DFT results

DFT-PBEsol run on cubic HfTaNbCu in F4̄3m, no. 216 finished: Debye temperature from elastic constants = 286.7 K